Simulation summary

r2SCAN run on ordered Hf₀.₅Ti₀.₅B₂ in Immm (remark: doubtful: it includes the strain energy of another functional's geometry) finished: enthalpy of formation = -1.07 eV atom⁻¹
PET-MAD-S 1.6 (machine-learned potential) run on Si₅C₃Ge₂ in Cm, Bi(Si) (site 5 of 5), 1-in-15 replacement finished: substitution energy E_sub = 2.82 eV
PBE0 run on InVO4 in Cmcm, Sn substituting for In, 25% Sn (remark: doubtful) finished: net magnetic moment of the simulation cell (spin only) = 0.249 μB, largest local magnetic moment (spin contribution) = 0.067 μB
r2SCAN run on MnCdV2O7 in C2 finished: conduction-band effective mass = 1.96 m₀